Crystal	Symmetry	Case	Functional	Remark	Result
CrSmGe	Pnma	-	DFT-PBE	-	enthalpy of formation -0.38 eV/atom
HfGeO₄	P-42₁m	-	PBE+U	-	direction-averaged hole mass mh (harmonic mean) 2.044 m₀
Cd2STe	R3m	at 1.5 GPa	DFT-PBEsol	doubtful: the gap is so narrow that the bands may be crossed or inverted	calculated direct gap Eg,dir 0.035 eV
Au₅Ir₅YNa	Cmm2	-	vdW-DF-cx	-	density of states N(E) averaged over approximately EF ± 0.4 eV 0.698 states/eV per atom